At the HSEsol level, the (10-10) Sc3PtGa5 surface (space group #189) (22.9 Å thick) (remark: doubtful: it includes the strain energy of another functional's geometry) shows a surface energy of 1.8 J/m². At the GGA-PBEsol level, the (100) ScHfTi2Sb2 surface (space group #107) (5.9 Å thick) shows an electronic DOS in a window of about ±0.2 eV centered on the Fermi energy of 1.616 states/eV per atom. According to HISS, an In substitutional on Au (site 3 of 4) in Au4Ga3Sb3 (space group #156) (1/12 substitution) has an electronic DOS in a window of about ±0.4 eV centered on the Fermi energy of 0.300 states/eV per atom. According to GGA-PBEsol, a Sb substitutional on As in ordered Hf0.5Ti0.5As0.5P0.5 (space group #164) (1/8 substitution) has an electronic DOS in a window of about ±0.4 eV centered on the Fermi energy of 0.326 states/eV per atom. According to DFT-LDA, the (010) YIrSi surface (space group #62) (6.3 Å thick) has an electronic DOS in a window of about ±0.2 eV centered on the Fermi energy of 0.602 states/eV per atom. At the DFT-LDA level, the (100) surface of Al2BAs3 (space group Imm2) (11.2 Å film) shows a surface energy of 0.9 J/m². According to PET-OMat-S (machine-learned potential), MgY2Te4 (space group C2/m) has a lowest optical phonon frequency at Γ (imaginary shown as negative) of 55.65 cm^-1. According to HSEsol, the (001) Au4Ag3In2 surface (space group #12) (8.4 Å thick) has a calculated Eg of 0.0 eV. At the DFT-LDA level, a Ga substitutional on Si (site 2 of 5) in Si4C (space group #44) (1/40 substitution) (remark: doubtful: it includes the strain energy of another functional's geometry) shows a substitution energy E_sub of 0.6 eV. At the MS1 level, YCuS2 (space group P3m1) shows a calculated Eg (direct) of 2.209 eV. At the PET-OMat-S (machine-learned potential) level, Bi substituting for S (site 1 of 2) in SrCa5S6 (space group C2/m) (1 in 18) shows a substitution energy E_sub of 4.6 eV. At the HSEsol level, the (010) MgBe2Se3 surface (space group #9) (5.8 Å thick) shows an E_vac − E_CBM of 3.0 eV. According to HSE, a substitutional Ru atom in aluminum (space group #139) (dopant: Ru, 6.25%) has an electronic DOS in a window of about ±0.4 eV centered on the Fermi energy of 0.380 states/eV per atom. At the r2SCAN+SOC level, neutral antisite B on the Pt sublattice (12-fold site) in CaPt3B (space group #6) (cell size N_atoms = 30) shows an electronic DOS in a window of about ±0.4 eV centered on the Fermi energy of 0.309 states/eV per atom. At the HSE level, a (100) film of Cd2HgTe3 (approximately 14 Å in thickness, {11-20}-oriented in the parent hexagonal frame, sulfur in place of the outermost tellurium) shows an E_vac − E_CBM of 4.3 eV. According to r2SCAN+D3(BJ)+SOC, Tl substituting for In in Ti5In2 (space group C2/m) (1 in 8) (remark: doubtful: it includes the strain energy of another functional's geometry) has a substitution energy E_sub of 0.4 eV.